r²SCAN run on baddeleyite-type hafnium oxide, aluminum–calcium defect pair (Al_Hf–Ca_Hf), defect charge of -3 (remark: such values missed their lab check, which had only other elements) finished: initial-state Hf 4f binding-energy shift from the perfect crystal (one atom 2.8 Å from the defect's centre) = -1.00 eV, initial-state Hf 4f binding-energy shift from the perfect crystal (one atom 3.0 Å from the defect's centre) = -0.62 eV
r²SCAN run on amorphous phase of In-Ga-Zn-O with 2:3:1 cation stoichiometry, In atom (bonded to 6 O; 2.98 Å from the defect) at interstitial H (charge +1; as a hydroxyl; nearest metals Ga at 2.3 Å, Ga at 2.6 Å, In at 2.6 Å, In at 3.0 Å and Ga at 3.0 Å) (remark: not checked against measurements; a learned potential made the glass; without the cell's charged background, about 0.2 eV higher per unit of positive charge; with the core hole its sign may differ) finished: initial-state In 1s binding-energy shift (relative to its element's mean in the defect-free film) = -0.09 eV, initial-state In 1s binding-energy shift (relative to the same atom without the defect) = 0.14 eV
r²SCAN+rVV10 run on ZnF2(101), reaction Zn(acac)* + F* + Sn(acac)2(g) → Zn(acac)2* + SnF(acac)(g) at a top Zn atom (originally bonded to 5 F), 1.32 nm² surface cell (remark: not checked against measurements; a state may be metastable) finished: reaction energy of the ligand's uptake = -0.45 eV
r²SCAN+rVV10 run on α-cristobalite SiO2 cut along the (101) plane and hydroxylated to 4.9 Q³ Si–OH groups per nm², etch step (*O)SiF(CH3)2 + HCl(g) → *OH + SiClF(CH3)2(g) (HCl breaking the last Si-O back bond), 1.63 nm² surface cell finished: highest occupied level of the slab (before the step, relative to vacuum) = -7.69 eV, lowest unoccupied level of the slab (before the step, relative to vacuum) = -1.24 eV, change in the cell's outward dipole (at the transition state, from the surface before the step) = -0.35 e Å
optB88-vdW on rev-vdW-DF2 geometries run on bare Ru(10-10) surface, ordered monolayer of the carboxylic acid C5H10O2 (R-COOH → RCOO* + ½ H2, R = butyl), packing density 3.49 molecules/nm², 2 per supercell (remark: not checked against measurements) finished: reaction energy per molecule (from the uncoated surface and the gas, negative if favourable) = -2.25 eV
HSE06 ΔSCF on r²SCAN+rVV10 geometries run on bare amorphous Al2O3, surface Al atom (bonded to 3 O, and to F of the adsorbate; 0.2 Å below the adsorbate-free surface's top heavy atom) beside reacted WF6 (split into F5W (on Al and O) and F (on Al)), coverage 0.90 per nm² (remark: its lab check passed, but had no case like this; one small patch, and a learned potential made the glass; other products may be lower) finished: core-level Al 2p3/2 binding-energy shift (relative to the substrate's own line) = 0.55 eV
r²SCAN+rVV10 run on SiMe3(NMe2) adsorbed on fluorinated hexagonal La2O3(0001), with 15.0 F per nm², non-dissociative adsorption, θ = 0.83 nm⁻² (remark: one of several forms of this termination; the surface is metastable, as it has a lower form) finished: net Bader charge on the adsorbate = 0.10 e, vacuum level shift on adsorption = -0.80 eV
r²SCAN + Landauer transport run on Si at the Σ9 (114)[1-10] symmetric tilt boundary in body-centred cubic W, substitutional solute on the W site, 4.69 atoms nm⁻² (remark: this method missed its lab check on pure metals' clean boundaries; may not be converged) finished: specific resistance added to the clean boundary's = 0.95 fΩ m², specific resistance = 2.27 fΩ m², mean electron reflection probability = 66.4 %, Landauer conductance per area = 0.2923 ×10¹⁵ S/m²
r²SCAN run on Σ7 (321)[-111] symmetric tilt grain boundary in fcc Al, uniaxial tension normal to the boundary at 0 K, in-plane lattice fixed, 52-site bicrystal, narrowest width 4.9 Å, boundary spacing 14 Å, 450 eV plane-wave cutoff, strain relative to the clean bicrystal's length (remark: not fully relaxed) finished: radius of the largest void, to the nearest nucleus (at 24% strain) = 3.4 Å, largest lateral slip between neighbouring atoms (at 24% strain) = 2.2 Å
r²SCAN+rVV10 run on amorphous GeSe, reaction Ge-Se + CH3OH → Ge-OCH3 + H-Se of one molecule with one Ge-Se bond, at one 2.58 Å bond picked as typical, with the attacked Ge bonded to 2 Se and 1 Ge, and the leaving Se to 3 Ge at angles of 92° and 93° to the bond (remark: this method missed its lab check on reaction energies; a learned potential made the glass; other bonds change too; includes a lasting rearrangement of the glass) finished: reaction energy (from the free gas and the empty glass, negative if favourable) = 1.86 eV
rev-vdW-DF2 with spin-orbit coupling run on 4L GaSe (AbbA/CaaC/AbbA/BaaB), anion positions in capital letters, lowest atomic plane first (remark: not checked against measurements) finished: valence band maximum relative to the vacuum above (at 0.11 of the way from Γ to K) = -5.414 eV, share of the valence band maximum on layer 1 from the bottom = 15 %, share of the valence band maximum on layer 2 from the bottom = 35 %, share of the valence band maximum on layer 3 from the bottom = 35 %, share of the valence band maximum on layer 4 from the bottom = 14 %, conduction band minimum relative to the vacuum above (at Γ) = -4.404 eV
rev-vdW-DF2 run on S in a subsurface interstitial site of stepped Rh(211), 1.4 S atoms/nm², lowest-energy site within 2.15 Å below the surface (remark: a host atom moved far off its site) finished: largest displacement of a host atom = 1.49 Å, strain energy of the host lattice = 2.72 eV
HSE run on Mg/Ta co-substituted HfO2 (monoclinic, P21/c) with cation fractions of 3.12% and 6.25%, respectively, zero stress, one Hf29Ta2MgO64 special quasirandom structure (SQS) (remark: not checked against measurements) finished: computed band gap (counting any defect levels) = 5.2 eV
rev-vdW-DF2 run on COOH on Al/Cu-terminated θ-CuAl2(101) (remark: this method missed its lab check) finished: formation energy (against H2O(g), CH4(g) and H2(g)) = 1.31 eV
r²SCAN ΔSCF on HSE06 geometries run on fully strained Si0.5Ge0.5 on Si(001), Si atom (bonded to 2 Si at 2.34 to 2.35 Å and 2 Ge at 2.38 to 2.44 Å; 3.9 Å from the defect's centre; 4.9 Å into the Si0.5Ge0.5 from the interface) at a Si vacancy (charge -2; 7.7 Å into the Si0.5Ge0.5 from the interface) in a stack (remark: atoms' shifts narrowly missed their lab check; one small model of the interface; not converged with the cell's size; the frozen core made Si's shifts 12% too large in test molecules) finished: core-level Si 2p binding-energy shift (relative to the mean line inside the Si0.5Ge0.5 without the defect) = -0.72 eV
r²SCAN+rVV10 run on clean Ir(111) surface, band of the rock of CH3 bonded to N (the 3rd highest in wavenumber of 3 such; 5 modes per cell) at the reacting site after the step Ti(NMe2)4 → Ti(NMe2)3* + NMe2*, cell area 1.0 nm² (remark: such values missed their lab check in r2SCAN+rVV10; the product may have lower forms) finished: harmonic wavenumber of the band's lowest mode = 1067 cm-1, harmonic wavenumber of the band's highest mode = 1085 cm-1